When Au2In2Bi intermetallic (space group Cmc21) is calculated with N12, the density of states within about 0.2 eV of the Fermi level is 0.321 states/eV per atom.
We ran GGA-PBEsol on the (110) surface plane of Ti2MoMn3 intermetallic (space group P4/mmm) (slab thickness = 4.2 Å) and found that its density of states within about 0.2 eV of the Fermi level is 1.297 states/eV per atom, its spin polarisation near the Fermi level is -30.10 % and its largest spin moment on one atom is 2.006 μB.